Simulation summary

We ran r2SCAN on rhombohedral K3B6O10Br [R3m] and found that its cohesive energy per atom is 6.01 eV atom⁻¹.
When rock-salt LaSe [Fm-3m] is calculated with r2SCAN+rVV10, the cohesive energy per atom is 5.74 eV atom⁻¹. In the lab, it shows a cohesive energy of 1062 kJ/mol (extrapolated to 0 K from high temperature, Knudsen effusion mass spectrometry).
We ran r2SCAN on YNiC2 [Amm2] and found that its cohesive energy per atom is 6.43 eV atom⁻¹.
We ran r2SCAN on Heusler Ru2TiSn [Fm-3m] and found that its cohesive energy per atom is 5.78 eV atom⁻¹.
We ran RPA on zincblende GaSb [F-43m] (structure relaxed with r2SCAN+rVV10) and found that its cohesive energy per atom is 2.96 eV atom⁻¹. As measured, it has a cohesive energy of 139 kcal/mol (four-coordinate structure).
When tetragonal Ta5Si3 is calculated with r2SCAN, the cohesive energy per atom is 7.39 eV atom⁻¹.
When diamond (C) is calculated with r2SCAN+rVV10, the cohesive energy per atom is 7.64 eV atom⁻¹. Measurements on it find a cohesive energy of 715 kJ/mol (diamond).
We ran r2SCAN on tetragonal CuAs2O4 [P4_2/mbc] and found that its cohesive energy per atom is 4.13 eV atom⁻¹.
When baddeleyite (ZrO2) is calculated with r2SCAN, the cohesive energy per atom is 7.52 eV atom⁻¹. In experiments on ZrO2 (P21/c), the cohesive energy is 7.63 eV per atom (monoclinic, atomization enthalpy at 298 K, thermochemical cycle).
We ran r2SCAN+rVV10 on tetragonal LiYF4 and found that its cohesive energy per atom is 5.68 eV atom⁻¹.
We ran r2SCAN+rVV10 on LiSrBO3 [P21/c] and found that its cohesive energy per atom is 5.96 eV atom⁻¹.
When spinel ZnCr2S4 [Fd-3m] is calculated with r2SCAN, the cohesive energy per atom is 3.97 eV atom⁻¹.
We ran diffusion Monte Carlo on rocksalt NaBr [Fm-3m] (structure relaxed with r2SCAN+rVV10) and found that its cohesive energy per atom is 3.09 eV atom⁻¹. Experiment gives it a cohesive energy of 138.6 kcal/mol.
We ran RPA on tetragonal YAg2 [I4/mmm] (r2SCAN-optimized structure) and found that its cohesive energy per atom is 3.58 eV atom⁻¹.
We ran r2SCAN on C15 NbCo2 [Fd-3m] and found that its cohesive energy per atom is 5.36 eV atom⁻¹.
When IrSb3 [Im-3] is calculated with r2SCAN, the cohesive energy per atom is 4.09 eV atom⁻¹.
When MnP-type PdGe is calculated with r2SCAN, the cohesive energy per atom is 4.41 eV atom⁻¹.
When higher manganese silicide Mn15Si26 is calculated with r2SCAN, the cohesive energy per atom is 4.38 eV atom⁻¹.
When Heusler Pd2TiSn is calculated with r2SCAN, the cohesive energy per atom is 4.62 eV atom⁻¹.
When cubic Y2O3 is calculated with r2SCAN+rVV10, the cohesive energy per atom is 7.37 eV atom⁻¹. In experiments on it, the cohesive energy is 6.92 eV per atom.
We ran AFQMC on tetragonal SrC2 (r2SCAN-optimized structure) and found that its cohesive energy per atom is 5.74 eV atom⁻¹.
When monoclinic RbBiGeS4 [P2_1/c] is calculated with r2SCAN, the cohesive energy per atom is 3.42 eV atom⁻¹.
When Li2ZnGe [F-43m] is calculated with r2SCAN, the cohesive energy per atom is 2.48 eV atom⁻¹.
When klockmannite CuSe (r2SCAN-optimized structure) is calculated with RPA, the cohesive energy per atom is 3.01 eV atom⁻¹. Measurements on CuSe (P63/mmc) find a cohesive energy of 603 kJ/mol (heats of formation).
We ran r2SCAN on C16 Zr2Ni and found that its cohesive energy per atom is 5.63 eV atom⁻¹.
When CuSiO3·H2O dioptase is calculated with r2SCAN+rVV10, the cohesive energy per atom is 4.85 eV atom⁻¹.
When cubic Ni2TiAl [Fm-3m] is calculated with r2SCAN, the cohesive energy per atom is 5.02 eV atom⁻¹.
We ran RPA on tetragonal Nb5Ge3 [I4/mcm] (r2SCAN-optimized structure) and found that its cohesive energy per atom is 6.36 eV atom⁻¹.
When TaNi3 [P21/m] (on the r2SCAN structure) is calculated with RPA, the cohesive energy per atom is 5.53 eV atom⁻¹.